Q: What does DFT (PBE) give for Al4C (R-3m)?
A: The density is 2.008 g/cm^3, the average nearest-neighbor distance is 2.103 angstrom, the unit-cell parameter a is 7.597 angstrom, the unit-cell edge length c is 17.86 angstrom and the mean shortest distance from Al to any other atom is 2.294 angstrom.

Q: What does DFT (PBEsol) give for AgBiMo2O8 (I-4)?
A: The density is 6.736 g/cm^3, the average nearest-neighbor distance is 1.889 angstrom, the unit-cell parameter a is 5.253 angstrom, the unit-cell edge length c is 11.38 angstrom and the mean Mo–neighbor distance (4 nearest neighbors) is 1.776 angstrom.

Task: estimate the DFT (PBEsol) result for Y3Hf (Imm2).
Answer: density 6.601 g/cm^3, average nearest-neighbor distance 3.290 angstrom, unit-cell parameter a 3.449 angstrom, cell length b 10.78 angstrom, unit-cell edge length c 6.023 angstrom and mean Y–neighbor distance (12 nearest neighbors) 3.416 angstrom

Task: estimate the DFT (PBE) result for Ba3Zr2SnO9 (Cmmm).
Answer: density 6.374 g/cm^3, average nearest-neighbor distance 2.269 angstrom, unit-cell parameter a 5.939 angstrom, cell length b 17.81 angstrom, unit-cell edge length c 4.221 angstrom and mean Zr–neighbor distance (6 nearest neighbors) 2.107 angstrom

Task: estimate the DFT (PBE) result for Ba3TiNb2O9 (P-3m1).
Answer: density 6.345 g/cm^3, average nearest-neighbor distance 2.212 angstrom, unit-cell parameter a 5.797 angstrom, unit-cell edge length c 7.100 angstrom, mean Ti–neighbor distance (6 nearest neighbors) 2.047 angstrom and mean Nb–neighbor distance (6 nearest neighbors) 2.051 angstrom

Q: What does DFT (PBE) give for Mg3Cd3TeS5 (P31m)?
A: The density is 3.711 g/cm^3, the average nearest-neighbor distance is 2.534 angstrom, the unit-cell parameter a is 7.273 angstrom, the unit-cell edge length c is 6.819 angstrom, the mean S–neighbor distance (4 nearest neighbors) is 2.529 angstrom and the mean Te–neighbor distance (4 nearest neighbors) is 2.804 angstrom.

Q: What does r2SCAN meta-GGA give for Hf5CPN3 (Cm)?
A: The density is 12.55 g/cm^3, the average nearest-neighbor distance is 2.246 angstrom, the unit-cell parameter a is 10.46 angstrom, the cell length b is 4.719 angstrom, the unit-cell edge length c is 7.391 angstrom and the conventional unit cell angle β is 134.9 °.

Task: estimate the DFT (PBE) result for ordered Sn2SbBr0.5Cl0.5 (P2/m).
Answer: density 5.486 g/cm^3, average nearest-neighbor distance 3.112 angstrom, mean Cl–neighbor distance (6 nearest neighbors) 3.237 angstrom and mean Br–neighbor distance (6 nearest neighbors) 3.262 angstrom

Q: What does PBE+D3(BJ) give for ordered In0.5Al0.375Ga0.125S0.375Se0.625 (Pm)?
A: The density is 4.429 g/cm^3, the average nearest-neighbor distance is 2.456 angstrom, the unit-cell parameter a is 6.618 angstrom, the cell length b is 3.813 angstrom, the unit-cell edge length c is 16.36 angstrom and the conventional unit cell angle β is 90.25 °.

Q: What does DFT (PBE) give for Gd4LuSc3O12 (P-1)?
A: The density is 7.175 g/cm^3, the average nearest-neighbor distance is 2.147 angstrom, the unit-cell parameter a is 5.545 angstrom, the cell length b is 5.814 angstrom, the unit-cell edge length c is 8.119 angstrom and the mean Sc–neighbor distance (6 nearest neighbors) is 2.128 angstrom.

Q: What does DFT (PBE) give for ordered In0.5Al0.5GaO3 (Cm)?
A: The density is 5.470 g/cm^3, the average nearest-neighbor distance is 1.901 angstrom, the unit-cell parameter a is 12.58 angstrom, the cell length b is 3.128 angstrom, the unit-cell edge length c is 5.979 angstrom and the conventional unit cell angle β is 103.3 °.

Q: What does PBE+D3(BJ) give for CuGaI3Br (Cm)?
A: The density is 5.582 g/cm^3, the average nearest-neighbor distance is 2.670 angstrom, the unit-cell parameter a is 13.17 angstrom, the cell length b is 3.919 angstrom, the unit-cell edge length c is 6.959 angstrom and the conventional unit cell angle β is 100.3 °.

Q: What does DFT (PBEsol) give for NaSbN2 (I-42d)?
A: The density is 4.631 g/cm^3, the average nearest-neighbor distance is 2.113 angstrom, the unit-cell parameter a is 5.562 angstrom, the unit-cell edge length c is 8.010 angstrom and the mean Sb–neighbor distance (4 nearest neighbors) is 2.003 angstrom.

Q: What does DFT (PBEsol) give for ordered Hf0.5Ti0.5WO4 (P1)?
A: The density is 9.626 g/cm^3, the average nearest-neighbor distance is 2.014 angstrom, the unit-cell parameter a is 4.933 angstrom, the cell length b is 4.963 angstrom, the unit-cell edge length c is 5.213 angstrom and the mean Hf–neighbor distance (7 nearest neighbors) is 2.113 angstrom.

Q: What does rVV10 give for Ge2ScGaTe5 (P3m1)?
A: The density is 5.606 g/cm^3, the average nearest-neighbor distance is 2.864 angstrom, the unit-cell parameter a is 4.166 angstrom, the unit-cell edge length c is 17.70 angstrom, the mean Ga–neighbor distance (3 nearest neighbors) is 2.743 angstrom and the mean Sc–neighbor distance (3 nearest neighbors) is 2.917 angstrom.

Task: estimate the DFT (PBE) result for MnRh2O4 (Fd-3m) (remark: not the ground state).
Answer: density 6.617 g/cm^3, average nearest-neighbor distance 2.059 angstrom, unit-cell parameter a 8.671 angstrom and mean Mn–neighbor distance (4 nearest neighbors) 2.054 angstrom
Experiment gives MnRh2O4 (Fd-3m) a = 8.613 Å (spinel).